DFT results

Within PBEsol, Mg4Pt2SnGe [P-6m2] is found to have a minimum optical phonon frequency ω_min at the Γ point (imaginary modes negative) of 54.97 cm-1.